[DFT-HSE06] Ta7Mo (space group R-3m), neutral Vac_Ta center (next to 14 Ta), 32-atom cell, Mo-rich (remark: doubtful: it includes the strain energy of another functional's geometry): formation energy E_f = 3.82 eV
[DFT-r2SCAN] ordered Sn0.5Ge0.5Se0.125Te0.875 (space group P1), neutral Se_Te center (site 3 of 7), 32-atom cell, from the pure elements: formation energy E_f = -0.17 eV
[LDA+SOC] Ba2AuCu3As4 (space group P-4m2), neutral As vacancy (site 2 of 3), 40-atom cell, from the pure elements (remark: doubtful: it includes the strain energy of another functional's geometry): formation energy E_f = 1.25 eV
[PET-OMat-S (machine-learned potential)] NbW3Si8 (space group P4/mmm), neutral Vac_Si center (site 2 of 4), 48-atom cell, from the pure elements: formation energy E_f = 2.53 eV
[DFT-r2SCAN] ordered Sn0.1875Si0.8125 (space group Cm), neutral Vac_Si center (site 12 of 13), 48-atom cell, Si-rich (remark: doubtful: a label or description may not fit the structure that was computed): formation energy E_f = 1.37 eV
[r2SCAN+rVV10] PbPdF4 (space group I4/mcm), neutral Pd_i center, 24-atom cell, from the pure elements: formation energy E_f = 2.21 eV
[DFT-r2SCAN] ordered In0.375Al0.625P0.125As0.875 (space group Cm), neutral P_i center, 48-atom cell, from the pure elements: formation energy E_f = 2.69 eV
[TM] ordered Cd0.875Hg0.125Se (space group P3m1), neutral Vac_Cd center (site 3 of 7), 48-atom cell, from the pure elements (remark: doubtful: it includes the strain energy of another functional's geometry): formation energy E_f = 3.12 eV
[DFT-PBEsol] Sn2Ge5Si5 (space group P-4m2), neutral Cu_i center, 48-atom cell, from the pure elements: formation energy E_f = 1.25 eV
[r2SCAN+rVV10] NbFeB4 (space group P6/mmm), neutral Vac_Fe center, 24-atom cell, from the pure elements: formation energy E_f = -0.58 eV
[PET-OMat-S (machine-learned potential)] TiTa2NbC3 (space group R3m), neutral Ta-on-Nb antisite, 28-atom cell, from the pure elements: formation energy E_f = -0.09 eV
[DFT-r2SCAN] LaLuSc2Se6 (space group P3m1), neutral Vac_Sc center (site 2 of 2), 30-atom cell, from the pure elements (remark: doubtful: it includes the strain energy of another functional's geometry): formation energy E_f = 6.34 eV